Calculations on Co_Ru at the (0001) I1 stacking fault in Ru (elemental ruthenium) (P63/mmc) with RPBE on r²SCAN geometries (remark: not checked against measurements; the reference site may not be converged; this method finds another magnetic state) yield a segregation energy (on the site nearest the fault plane, negative if bound) of -0.052 eV.
With RPBE-D3//r²SCAN+rVV10, we obtain for aniline adsorbed on bare wurtzite ZnO(10-10) (non-dissociative adsorption, θ = 0.75 nm⁻²) an adsorption energy (negative if bound) of -1.78 eV.
Calculations on a top Ti atom (originally bonded to 5 O) carrying 1 HCOO (the surface has 1 H on its O atoms) on bare anatase TiO2 (101) slab (1.55 nm^2 surface supercell) with r²SCAN+rVV10 yield a Bader charge of the Ti atom of 2.35 e, a total Bader charge of the ligands of -0.67 e, an outward displacement of the Ti atom of 0.21 Å, a length of the Ti atom's shortest bond to the surface of 1.82 Å and a number of the Ti atom's remaining bonds to the surface of 5.
Calculations on the aqueous cleavage of the Si-O bond of Si(OH)2F-OSi(OH)3 (a cluster model of SiO2) by OH⁻ with N(CH3)4⁺ (3 further explicit waters, etchant at 1 mol/L, its parts already together, associative path) with LC-ωPBE-D3(BJ)/SMD//B3LYP-D4 (remark: this method missed its lab check; the change with temperature is unreliable) yield a log10 of the Eyring rate per bond in s⁻¹ (80 °C, 1 mol/L of preassociated etchant) of 5.7.
With B2GP-PLYP-D3(BJ)//ωB97X-D3(BJ), we obtain for gaseous SCl3 (name: sulfur trichloride) (remark: not checked against measurements) a vertical ionization energy of 9.45 eV, a vertical electron affinity of 2.75 eV and an anion vertical detachment energy of 4.29 eV.
Calculations on the reaction MoOCl4 → MoOCl3* + Cl* at a full inhibitor layer of trimethoxy(propyl)silane (bound by Si(nPr)(OMe)3 → SiC5H13O2* + CH2O* + ½ H2; 2.0 per nm²), less one molecule per cell, on bare Mo(110) (1.54 nm² cell) with rev-vdW-DF2//r²SCAN+rVV10 (remark: not checked against measurements) yield a reaction energy (from the separated reactants to the adsorbed products) of -6.92 eV.
With r2SCAN meta-GGA, we obtain for wurtzite AlN with 8.33% Zn and 8.33% Zr on the cation sublattice (stress-free, one Al40Zn4Zr4N48 SQS, most favourable unconstrained ferroelectric reversal path identified in a cell of 48 f.u.) (remark: not checked against measurements) a switching barrier of 82.8 meV per formula unit.
Calculations on C_As at the (111) intrinsic stacking fault in GaAs (gallium monoarsenide) (F-43m) (in the q = -1 charge state) with HSE06 on r²SCAN geometries (VASP) (remark: not checked against measurements; uncertain by about 0.005 eV from the potential step across the fault) yield a segregation energy (on the site nearest the fault plane, negative if bound, from the side of the polar fault on which the guest's energy is lower) of 0.052 eV and a segregation energy (on the lowest site near the fault, negative if bound, from the side of the polar fault on which the guest's energy is lower) of 0.012 eV.